r²SCAN+rVV10 gives TaSbF$_{10}$ (#2) an RMS atomic displacement (Ta, a axis, 298 K) of 0.109 Å, a b-axis RMS displacement of Ta at 298 K of 0.113 Å, a root-mean-square displacement of tantalum along the c axis at 298 K of 0.121 Å, an RMS atomic displacement (Sb, a axis, 298 K) of 0.111 Å, a b-axis RMS displacement of Sb at 298 K of 0.108 Å and a root-mean-square displacement of antimony along the c axis at 298 K of 0.117 Å.
r²SCAN predicts that Ta$_{15}$Ba$_{2}$O$_{32}$ (#148) has a root-mean-square displacement of barium along the c axis at 298 K of 0.094 Å, an rms vibrational amplitude of barium in a direction perpendicular to c at 298 K of 0.129 Å, a root-mean-square displacement of tantalum along the c axis at 298 K of 0.060 Å, an rms vibrational amplitude of tantalum in a direction perpendicular to c at 298 K of 0.056 Å, a root-mean-square displacement of oxygen along the c axis at 298 K of 0.076 Å and an rms vibrational amplitude of oxygen in a direction perpendicular to c at 298 K of 0.075 Å.
r²SCAN predicts that Sn$_{3}$Ba$_{4}$O$_{10}$ (#139) has a root-mean-square displacement of barium along the c axis at 298 K of 0.072 Å, an rms vibrational amplitude of barium in a direction perpendicular to c at 298 K of 0.078 Å, a root-mean-square displacement of tin along the c axis at 298 K of 0.055 Å, an rms vibrational amplitude of tin in a direction perpendicular to c at 298 K of 0.052 Å, a root-mean-square displacement of oxygen along the c axis at 298 K of 0.090 Å and an rms vibrational amplitude of oxygen in a direction perpendicular to c at 298 K of 0.092 Å.
r²SCAN gives Sm$_{4}$O$_{4}$Se$_{3}$ (#38) an RMS atomic displacement (Sm, a axis, 298 K) of 0.077 Å, a b-axis RMS displacement of Sm at 298 K of 0.068 Å, a root-mean-square displacement of samarium along the c axis at 298 K of 0.078 Å, an RMS atomic displacement (O, a axis, 298 K) of 0.079 Å, a b-axis RMS displacement of O at 298 K of 0.072 Å and a root-mean-square displacement of oxygen along the c axis at 298 K of 0.091 Å.